Calculated properties

Ge–N bond-breaking step in wet etching of surface-oxidized germanium nitride by aqueous H₂O₂ (Ge(OH)₃-NHGe(OH)₃ cluster, no O–O scission), with 3 extra explicit water molecules and 1 M etchant, via an associative route by ωB97M-V/SMD//B3LYP-D4 (remark: this method missed its lab check) → electronic energy of the reactant complex relative to the separated reactants -63.6 kJ/mol, electronic energy of the first transition state relative to the separated reactants (Ge-O forms and H transfer) -22.2 kJ/mol, electronic energy of the first intermediate relative to the separated reactants (adduct) -21.9 kJ/mol, electronic energy of the second transition state relative to the separated reactants (H transfer) -6.0 kJ/mol, electronic energy of the second intermediate relative to the separated reactants (adduct) -67.3 kJ/mol, electronic energy of the third transition state relative to the separated reactants (Ge-N breaks) -40.7 kJ/mol
Al–N bond rupture by aqueous HCl attack on the [Al(OH)₃–NH₂]⁻ cluster used to model AlN in alkali, with 3 extra waters treated explicitly, 1 mol L⁻¹ preassembled etchant, metal first coordinates the incoming group by ωB97M-V/SMD//B3LYP-D4 (remark: this method missed its lab check; includes the metal's uptake of water; the metal may hold too few waters) → electronic energy of the reactant complex relative to the separated reactants -175.7 kJ/mol, electronic energy of the first transition state relative to the separated reactants (Al-Cl forms) -165.8 kJ/mol, electronic energy of the intermediate relative to the separated reactants (with the bond whole and a new group other than water on the metal) -171.7 kJ/mol, electronic energy of the second transition state relative to the separated reactants (Al-N breaks) -130.6 kJ/mol, electronic energy of the product complex relative to the separated reactants -144.9 kJ/mol